Formula; Symmetry; System; Functional; Result
V5MnB8; C2; -; TASK; magnetic moment 0.20 μB per atom
Ga2STe2; Imm2; +0.75% biaxial strain in the (100) plane; DSH; calculated smallest direct gap 2.701 eV
AlAuSc2; P4/mmm; at the lattice parameters of Sc2AuIn; GGA-PBEsol; "density of states within about 0.2 eV of the Fermi level 0.688 states/eV per atom; mean Fermi velocity 3.523 10⁵ m/s"
carbon diselenide (CSe2); Pnma; -; HSE06+D3; calculated smallest direct gap 3.432 eV